Compound & Theory & Remark & Segregation energy relative to the most stable site in bulk Rh (negative = favourable) [eV] \\
\hline
diffusive transport of silicon along the Σ3[1-10](112) symmetric tilt GB in rhodium (fcc) & DFT-PBEsol & the same calculation in r2SCAN missed its lab check & -0.42 \\